[TASK] O interstitial defect near the Al2SiO5–GaN(0001) interface, 0.0 Å into the amorphous Al2SiO5 from interface 2, the N face, (000-1), of GaN against Al2SiO5, bonded to 1 Al + 3 Ga at charge +2, bonded to 1 Ga + 2 Si at charge -2 (remark: one site in one model; its depth differs with its charge; the same calculation in HSE06 missed its lab check): effective correlation energy U (charge 0) = 2.53 eV
[r2SCAN molecular dynamics] Mo(110) without adsorbates, one impact of a neutral 50 eV Ar atom, target at 0 K, bombarded at normal incidence, line of incidence 0.87 Å from Mo in the surface plane and 0.84 Å from Mo 2.1 Å beneath it, depth zero at the highest host atom, negative on the vacuum side (remark: one trajectory, not a mean): kinetic energy of the projectile (at 24.2 fs) = 17.70 eV, kinetic energy of the projectile (at 30.9 fs) = 16.60 eV, kinetic energy of the projectile (at 55.4 fs) = 6.97 eV, kinetic energy of the projectile (at 66.4 fs) = 7.68 eV, kinetic energy of the projectile (at 77 fs) = 7.88 eV, kinetic energy of the projectile (at 98 fs) = 7.92 eV
[r2SCAN ΔSCF on r2SCAN+rVV10 geometries] clean MgO(100), N atom (bonded to 2 C and Si, and to Mg of the surface; one of 2 alike) of intact adsorbed SiMe2(NMe2)2, coverage 0.71 × 10¹⁴ cm⁻² (remark: its lab check passed, but had no case like this): core-level N 1s binding energy (from the vacuum level of the adsorbate-free surface, calibrated to one measured line) = 403.98 eV
[HSE06-D3(BJ)//r2SCAN+rVV10] amorphous Si2N2O surface bearing 1.7 NH2 groups, 3.4 OH groups and 3.4 NH groups per square nanometer, etch step (*N)(*O)2Si(NH2) + HCl(g) → (*O)2SiCl(NH2) + *NH (HCl breaking the Si-N back bond), Si site with initial bond lengths Si-O 1.63, 1.64 Å and Si-N 1.71, 1.72 Å, breaking the 1.72 Å bond, 1.18 nm² cell (remark: one patch of a glass that a learned potential made; one site of one small amorphous model; the surface is metastable, as it has a lower form): calculated gap of the thin slab with its surface states (before the step) = 5.19 eV, highest occupied level of the slab (before the step, relative to vacuum) = -6.25 eV, lowest unoccupied level of the slab (before the step, relative to vacuum) = -1.06 eV